DFT results

r2SCAN meta-GGA gives Nd5Co2O12 [C2/m, No. 12] a density of 6.49 g/cm^3, a decomposition energy ΔE_d (compound minus competing phases) of 8 meV atom⁻¹ and a density of states at the Fermi level of 0.26 per eV per atom.
r2SCAN meta-GGA predicts that NbPt2 [Immm, No. 71] has a heat of formation of -0.77 eV/atom.
r2SCAN meta-GGA predicts that the (112) surface of NbPd6Al [P4/mmm] has an electron work function of 4.82 eV.
r2SCAN meta-GGA gives Mn11Pb8(100) surface [Pnma, No. 62] (remark: perhaps lowered by a distortion) a surface formation energy of 0.68 J m-2.
r2SCAN meta-GGA predicts that the (20-21) surface of Hf2Ta2Al3 [P6/mmm] has an electron work function of 3.90 eV.
r²SCAN+rVV10 gives Ca3Y [P4/nmm, No. 129] a calculated E_gap of 0.00 eV.
r²SCAN+rVV10 gives AgBiTe [C2/m, No. 12] a shear modulus μ of 8 GPa and an elastic modulus (E) of 22 GPa.
r2SCAN meta-GGA gives YB12(111) surface [Fm-3m, No. 225] a surface formation energy of 3.05 J m-2.
r²SCAN+U+rVV10 gives Cu2VO3(PO4) [P-1, No. 2] a heat of formation of -1.83 eV/atom.
r2SCAN meta-GGA gives CaS [F-43m] a net magnetization of 0.00 Bohr magnetons per atom.
r²SCAN+rVV10 gives the (100) surface of Sc6Te2Se [C2/m] an electron work function of 3.77 eV.
r²SCAN+U predicts that huntite-type HoFe3(BO3)4 [R32, No. 155] has an average volume per atom of 9.9 Å^3/atom.